Q: What does r²SCANh give for Zr4Pb2N3 (R-3m, rhombohedral)?
A: The magnetic moment is 0.00 μB/atom.

Q: What does r²SCAN+rVV10 give for GaIn5Pt3Rb (Pmmn, orthorhombic)?
A: The magnetic moment is 0.00 μB/atom.

Task: estimate the r²SCAN+rVV10 result for PdHf2Te4 (P3m1).
Answer: magnetic moment 0.00 μB/atom

Q: What does r²SCAN+rVV10 give for PdLaBaGe (Pmmn, orthorhombic)?
A: The magnetic moment is 0.00 μB/atom.

Q: What does HSE06+D3 give for SiH (P-3m1, trigonal)?
A: The magnetic moment is 0.00 μB/atom.

Q: What does B3LYP give for LaCu15Zn8BeGe7S32 (P1)?
A: The magnetic moment is 0.00 μB/atom.

Q: What does r²SCANh give for TcNb7Ta7RhO40 (Cm, monoclinic)?
A: The magnetic moment is 0.00 μB/atom.

Q: What does r²SCAN give for ZnMo6V2Ti2Ge3C8 (Aem2, orthorhombic)?
A: The magnetic moment is 0.00 μB/atom.

Task: estimate the r²SCAN result for Ta3CuBa2O10 (P4/mmm, tetragonal).
Answer: magnetic moment 0.00 μB/atom

Task: estimate the r²SCAN result for Pt5Fe4 (I4/mmm, tetragonal).
Answer: magnetic moment 1.66 μB/atom

Q: What does GGA-PBEsol give for chalcopyrite AlCuTe2?
A: The magnetic moment is 0.00 μB/atom.

Q: What does r²SCAN give for SnTh2O5 (P-3m1, trigonal)?
A: The magnetic moment is 0.00 μB/atom.

Task: estimate the r²SCAN result for Pd23Ba12B (P3m1, trigonal).
Answer: magnetic moment 0.00 μB/atom

Q: What does r²SCANh give for IrCu15B16S32 (P-4, tetragonal)?
A: The magnetic moment is 0.00 μB/atom.

Task: estimate the r²SCAN+rVV10 result for PdS2O7 (Cmcm, orthorhombic).
Answer: magnetic moment 0.00 μB/atom

Task: estimate the r²SCAN result for Ca4Nb2O9 (P-3c1).
Answer: magnetic moment 0.00 μB/atom